First-principles data

compound; space group; case; functional; remark; result; experiment
Rb2LiTeH; P4/mmm; -; PBEsol; -; E_f -0.54 eV atom⁻¹; -
MgSiPAs; I212121; -; r2SCAN; -; cell volume per atom 22.1 Å³/atom; -
m-lanthanum niobate; -; (001) plane strained biaxially by +1.2%; PBEsol; -; total (electronic + ionic) dielectric constant 25.7; unstrained LaNbO4 (C2/c): static permittivity 19.3 (ceramic, microwave frequency)
trigonal Al1 In3 N3 P1; P3m1; -; r2SCAN; -; cell volume per atom 16.4 Å³/atom; -
rhombohedral Na1 Nb1 O2; R3m; -; PBEsol; -; "wavenumber of the lowest-lying optical phonon at the Brillouin zone centre (negative if imaginary) 167.5 cm^-1; ⟨ε∞⟩ 7.917; directionally averaged lattice thermal conductivity κL at 300 K 27.18 W/m-K; phonon thermal conductivity perpendicular to the c-axis at 300 K 36.89 W/m-K; κph ∥ c at 300 K 7.755 W/m-K; mean κ_lat of the monoisotopic crystal at T = 300 K 27.20 W/m-K"; -
tetragonal In1 Mg1 Ni1; I4mm; in the unit cell of MgPtIn; r2SCAN+rVV10; -; "density of states within about 0.2 eV of the Fermi energy 0.435 states/eV per atom; average vF 6.440 10⁵ m/s"; -
hexagonal Ag1 Cu1 Ge2 La2; P-6m2; -; MS-B86bl; doubtful: it includes the strain energy of another functional's geometry; E_f -0.68 eV atom⁻¹; -
cubic Cu1 Ir1 Mg1 Sc1; F-43m; -; MACE-MPA-0 (machine-learned potential); -; "Hill-averaged shear modulus GH 35.66 GPa; Young's modulus (Voigt–Reuss–Hill average) 96.92 GPa; second-order elastic constant C11 133.3 GPa; second-order elastic constant C12 105.2 GPa; second-order elastic constant C44 65.23 GPa; polycrystalline Poisson's ratio ν (Hill average) 0.359"; -